Computed values

Ca3 Sn1 Te4 in R3̄m
functional: hybrid DFT (HSE06)
computed energy gap: 1.9 eV